Calculations on the reaction HCOOH* → HCOO* + H* on Ir(211) precovered with 12.8 F per nm² (1.09 nm² cell) with harmonic transition-state theory on r²SCAN+rVV10//rev-vdW-DF2 (remark: the same calculation in rev-vdW-DF2 missed its lab check on clean surfaces' barriers; the barrier may be too high, as the path starts above the reactants' lowest state; the layer rearranges into a higher form than its reference, and a lower one may exist) yield a log10 of the forward rate constant in s⁻¹ at 200 °C of -2.2, a log10 of the forward rate constant in s⁻¹ at 300 °C of 0.4, a log10 of the forward rate constant in s⁻¹ at 400 °C of 2.3, a 300 °C reverse rate constant per site at unit coverages, log10(k/s⁻¹) of 3.3 and a log₁₀ of the reaction probability per gas-surface collision at 300 °C, without blocking by the layer of -5.3.
With optB88-vdW on rev-vdW-DF2 geometries, we obtain for an ordered monolayer of the thiol C18H38S (R-SH → RS* + ½ H2, R = octadecyl) on bare (0001)-oriented cobalt surface (remark: not checked against measurements; a small difference, which magnifies errors) a ΔE_rxn per additional molecule for a coverage change from 3.81 to 4.76 nm⁻² (exothermic if negative) of -3.8 eV and a ΔE_rxn per additional molecule for a coverage change from 4.76 to 5.44 nm⁻² (exothermic if negative) of -3.9 eV.
Calculations on polar orthorhombic (Pca21) HfO2 with La on 6.25% of the cation sites and compensating vacancies on 1.56% of the O sites, with the dopants filling adjacent cation planes in turn, normal to the polar phase's b axis (unstressed, Hf30La2O63 simulation cell, polarization switching of 32 f.u. along the lowest unconstrained path identified) with r²SCAN+rVV10 (remark: not checked against measurements) yield an energy barrier to polarisation reversal, ΔEb of 53.2 meV per formula unit.
Calculations on the point defect Y_Al in Ta2AlC in P63/mmc, no. 194 with r2SCAN meta-GGA yield a magnetic moment on the Y atom of 0 μ_B, a trace of the relaxation volume tensor of 12.3 Å^3, a shortest Y-Ta interatomic distance of 2.94 Å and a shortest Y-Al interatomic distance of 3.08 Å.
With harmonic transition-state theory on RPBE//rev-vdW-DF2, we obtain for the breakup of surface-bound SiCl2I into an adsorbed SiCl2 fragment and one iodine adatom on the scandium/silicon-terminated (010) face of ScSi (c the shortest axis, b the longest) (remark: further bonds break past the saddle) a log10 of the forward rate constant in s⁻¹ at 200 °C of 11.5, a log10 of the forward rate constant in s⁻¹ at 300 °C of 11.6, a log10 of the forward rate constant in s⁻¹ at 400 °C of 11.8 and a 300 °C reverse rate constant per site at unit coverages, log10(k/s⁻¹) of 1.6.
With r²SCAN ΔSCF, we obtain for an In atom (neighbours O at 2.07, 2.12, 2.15, 2.22, 2.26 and 2.52 Å; nearest metal Zn at 3.12 Å) in amorphous InGaZnO_x (In/Ga/Zn molar ratio 1/1/2) (quenched sample no. 8, free of defects) (remark: not checked against measurements; a learned potential made the glass) a core-electron binding energy shift ΔCEBE of In 3d from the In mean in the defect-free film of -0.04 eV.
Calculations on the gas-phase product complex of the ligand metathesis Pt(acac)2 + SiH2I2 → Pt(acac)I + SiH2IOC(CH3)(CHC(CH3)(O)) (singlet; acac: acetylacetonate) with ωB97M-V//ωB97X-D3(BJ) (remark: not checked against measurements) yield a ΔH_298 with respect to the isolated reactants of -155.3 kJ/mol.
With PBEsol on r²SCAN geometries, we obtain for La on Si's site in TiSi2 in Cmcm (the lowest of the inequivalent sites, rich limits set by the pure elements or spontaneous vacancies, ignoring other compounds) (remark: not checked against measurements) a La impurity formation energy in the Ti-rich limit, referenced to bulk La of 2.85 eV and a La impurity formation energy in the Si-rich limit, referenced to bulk La of 3.86 eV.
With ωB97M-V/C-PCM//B3LYP-D4, we obtain for the reaction in which H2SO5 oxidizes the Si-Si bond of the silicon model cluster SiHF2-SiH3 in water (3 extra waters included explicitly, relative to the preassociated etchant at 1 M, multistep oxidation path) (remark: this method missed its lab check) a complexation free energy at 25 °C (reactant complex minus separated reactants) of 31.2 kJ/mol, a free energy ΔG of the reaction intermediate referenced to infinitely separated reactants (adduct, 25 °C) of 68.3 kJ/mol, a Gibbs free energy of TS2 (Si–O formation, Si–Si and O–O cleavage, H transfer) relative to the separated reactants at 25 °C of 89.1 kJ/mol and a product-complex free energy at 25 °C, referenced to the free reactants of -526.9 kJ/mol.
Calculations on a C atom (in C2H6In; bonded to 3 H and In; one of 2 alike) of the adsorbed product of the step InMe3 → InMe2* + Me* on bare (100)-oriented germanium surface with asymmetric dimers in a primitive (2×2) pattern (adsorbate coverage of 0.78 per nm²) with PBEsol ΔSCF on r²SCAN+rVV10 geometries (remark: not checked against measurements; the product may have lower forms) yield a C 1s core-level shift (CLS) referenced to C with 3 H and one In as bonded neighbors in the free TMIn molecule of -1.49 eV.
With r²SCAN-D4//ωB97X-D3(BJ), we obtain for gaseous GaCl2(NiPr2) (name: dichloro(diisopropylamido)gallium) (remark: not checked against measurements) an EA_ad of 1.27 eV and an E(neutral) − E(anion) at the anion's equilibrium geometry of 2.27 eV.
With HSE06-D3//r²SCAN+rVV10, we obtain for trisilylamine adsorbed on fluorinated anatase TiO2(101), with 5.2 terminal F and 5.2 bridging F per nm² (intact molecule, surface coverage 0.86 nm^-2) (remark: not checked against measurements; the gap nearly closes, so it's sensitive to the cell and method; at best metastable, as a reacted form is lower in r2SCAN+rVV10) an adsorption energy E_ads (negative = exothermic) of -0.59 eV.
With DFT (PBEsol), we obtain for monolayer AgLaP2Se6 in the CuInP2S6 structure (relaxed from a polar start, dipole pointing down) (remark: not checked against measurements) a lattice parameter of 6.615 Å, a thickness from atomic positions (z_max − z_min) of 3.48 Å, a P_2D (out of plane, positive upward) of -2.11 pC/m and an electrostatic potential jump across the slab, top minus bottom vacuum of -0.239 V.
With r2SCAN meta-GGA, we obtain for an O atom (bonded to 2 In and 2 Ga; 3.07 Å from the defect) at an O vacancy (charge 0; the missing O was bonded to 1 In, 1 Ga and 1 Zn; nearest metals Zn at 1.6 Å, Ga at 1.6 Å, In at 2.2 Å, Ga at 3.2 Å and Ga at 3.7 Å) in amorphous InGaZnO_x (In/Ga/Zn molar ratio 3/2/1) (remark: such values missed their lab check; a learned potential made the glass) a NQCC C_Q for ¹⁷O of 2.69 MHz and a η (EFG) of 0.74.
With ωB97M-V/SMD//B3LYP-D4, we obtain for the aqueous cleavage of the Si-H bond of SiH(NH2)2-H (a cluster model of hydrogen-rich nitride or polysilazane) by water (neat H₂O, 3 added explicit H₂O, associative route other than the lowest-lying one located) (remark: this method missed its lab check) a largest free energy barrier at 25 °C measured from the reactants or any preceding minimum of 83.7 kJ/mol.
Calculations on the transition state of the gas-phase ligand exchange Hf(N(CH3)2)3Cp + BH3 → HfH(N(CH3)2)2Cp + BH2N(CH3)2 (S = 0 pathway, step 2 of 2) with ωB97X-D3(BJ) yield a B–N separation for the bond created by the reaction of 1.51 Å and a B-N Mayer bond order (bond formed by the reaction) of 0.99.
With optB86b-vdW on r²SCAN geometries, we obtain for manganese diffusing by the vacancy mechanism in MoP in P-6m2, no. 187 (substituting for P, as a complex with a vacant P site) (remark: the same calculation in r2SCAN missed its lab check; an upper bound) an activation energy for diffusion with a frozen-in vacancy concentration of 1.79 eV.
With r2SCAN meta-GGA, we obtain for the (Ga_Mg + Na_Mg) complex in MgO (charge 0, atom: Ga with 6 O at 2.00 to 2.07 Å, part of the defect) a ground-state partial charge on gallium from Bader analysis of 1.91 e.
With PBEsol ΔSCF on r²SCAN+rVV10 geometries, we obtain for an O atom (in C4H10O3P; bonded to P, and to 2 Mo of the surface) of reacted BuPO3H2 (split into C4H10O3P (on Mo) and H (on O)) on Mo(110) surface with a 1/2 ML (2×1) oxygen overlayer in threefold sites (adsorbate coverage of 0.55 per nm²) (remark: its lab check passed, but had no case like this; other products may be lower) an O 1s core-level binding energy relative to EF (calibrated against one experimental peak) of 531.88 eV.
Calculations on the (001) IrSi surface in Pnma, no. 62 (MnP-type structure, axes b < a < c, 18.8 Å slab, with a stepped cut in a cell of 5.54 × 6.50 Å, for the Si atom 2.20 Å below the outermost atom) with r2SCAN meta-GGA (remark: r2SCAN probably overstates the clean faces' magnetism) yield a Bader charge of 1.54 e and a shortest Si-Ir interatomic distance of 2.355 Å.
Calculations on a Zn atom (bonded to 4 O; 3.06 Å from the defect) at an O vacancy (charge +2; the missing O was bonded to 2 In and 2 Zn; nearest metals In at 2.4 Å, Zn at 2.5 Å, Zn at 2.7 Å, In at 2.8 Å and Zn at 2.9 Å) in amorphous InZnO_x (In/Zn = 1/2) with LAK on r²SCAN geometries (remark: such values missed their lab check; a learned potential made the glass; includes a lasting rearrangement of the glass) yield an electric quadrupole interaction constant C_Q(⁶⁷Zn) of 11.3 MHz.
With rev-vdW-DF2//r²SCAN+rVV10, we obtain for the removal of one surface atom as SiCl(g) on initially bare Si(111), with adatoms and rest atoms (2×2), after adsorbing 0.7 HCl per nm² (1.53 nm² cell) (remark: not checked against measurements; a rebuilt layer, which a real surface needn't reach; an upper bound) a minimum removal energy over the sites sampled, any ligands coming from the surface of 5.94 eV.
Calculations on the reaction Si-H + HCl → Si-Cl + H2 of one molecule with one Si-H bond in a-Si:H (10% H, H12Si108 cell) (one selected 1.49 Å bond with a low TS, the attacked Si bonded to H at 1.49 Å and to Si at 2.34, 2.36 and 2.37 Å, the leaving H bonded to 1 Si) with r²SCAN on r²SCAN+rVV10 geometries (remark: not checked against measurements; a learned potential made the glass; some cells of the glass have a lower form) yield a pre-reactive complex energy relative to the separated reactants (free molecule and empty glass) of -0.14 eV.
With RPBE on rescaled r²SCAN geometries, we obtain for a self-supporting film (orientation (100), thickness 0.73 nm) of PtAl in P213, no. 198 (6 at. layers, each face Al/Pt-term. and cut 0.92 Å above next Al/Pt layer, ordered H(ads) on top face, 4.2 at./nm², T = 300 K, I ∥ higher-conductance in-plane <100>) (remark: not checked against measurements) a ballistic conductance per unit width of 3.63 G₀/nm, a Sharvin conductance per unit cross section GSh/A of 0.379 ×10¹⁵ S/m², a ballistic conductance per unit area relative to bulk of 1.63, a bulk-normalized conductivity (CRTA, same τ as bulk) of 1.52 and a G_bal/G_bal,clean along the same crystal direction of 0.791.
Calculations on Sr-site co-substituted SrZrO3 perovskite (1 Bi + 1 Li, 8-f.u. cell) (most stable configuration found, stress-free, Pm symmetry, pseudocubic setting (a ≤ b ≤ c)) with r²SCAN+rVV10 (remark: not checked against measurements; another form of the cell is lower in this method; the cell is polar, so this may be a frozen ferroelectric's response; includes local shifts around the defects) yield an ionic polarization calculated from formal charges of 11.1 μC/cm2.
Calculations on an O atom (bonded to 2 In and 2 Ga at 1.87 to 2.43 Å) in amorphous InGaO_x (In/Ga = 1/5) (quenched sample no. 7, free of defects) with r²SCAN with semicore states (remark: such values missed their lab check; a learned potential made the glass) yield a NQCC C_Q for ¹⁷O of 2.29 MHz.
With r²SCAN on HSE06 geometries, we obtain for the point defect Ag_C in C in Fd-3m, no. 227 (charge +1, spin 1, about C3v symmetry, nucleus: C with 4 C at 1.52 to 1.55 Å, 2.27 Å from the atom with the most spin, mean of 6 alike) a Voronoi spin population of the atom of 0.037 electrons.
With rev-vdW-DF2, we obtain for the band of the O-H stretch of weakly hydrogen-bonded OH bonded to Si (the higher in wavenumber of 2 such; one mode per cell) at the reacting site after the step La-O-H* + HfCl4 → La-O-HfCl3* + HCl (earlier: LaCp3 binds at O-H and loses Cp as CpH, then H2O replaces the grafted group's Cp with OH, releasing CpH (twice)) on α-cristobalite SiO2(101) with 4.9 single silanols per nm² (1.6 nm² cell) (remark: not checked against measurements; the product may have lower forms) an IR band intensity per simulation cell (electric field along the surface normal) of 22 km/mol.
Calculations on an O atom (bonded to 4 In; 2.96 Å from the defect) at an O vacancy (charge +2; the missing O was bonded to 3 In; nearest metals In at 2.5 Å, In at 2.6 Å, In at 2.9 Å, Ga at 3.1 Å and In at 3.2 Å) in amorphous InGaO_x (In/Ga = 3/1) with HSE06 on r²SCAN geometries (remark: such values missed their lab check; a learned potential made the glass; includes a lasting rearrangement of the glass) yield a NQCC C_Q for ¹⁷O of -3.79 MHz.
With DFT (PBEsol), we obtain for anatase-type TiO2 with 4 substitutional Sb and 1 vacancy, all on the Ti sublattice, per 16-formula-unit cell (lowest in energy of the arrangements tried, cell shape and volume relaxed, space group P1, parent anatase cell axes with a ≤ b) (remark: not checked against measurements; includes local shifts around the defects) an average polar shift of Ti in the a direction of 0.010 Å, an average b-axis polar displacement of titanium atoms of 0.007 Å, a mean Ti polar displacement ⟨uc⟩ of 0.000 Å and an ionic polarization calculated from formal charges of 1.6 μC/cm2.
Calculations on ZnTe (F-43m) with As on 6.25% of the Te sites (1.1×10²¹ cm⁻³) (periodic array of neutral dopants, at the undoped r2SCAN+rVV10 lattice, no spin-orbit coupling) with LAK on r²SCAN geometries (remark: not checked against measurements) yield a hole Fermi energy (Ev − EF) with the acceptors replaced by host atoms and their holes compensated by jellium of 0.251 eV.
With DFT (PBEsol), we obtain for an isolated Mn adatom at the A step of stepped Pd(111) (square microfacet) a distance to the closest Pd atom at the foot of the step of 2.50 Å, a Bader charge at the foot of the step of 0.76 e and an absolute Hirshfeld spin magnetic moment at the base of the step of 4.30 μ_B.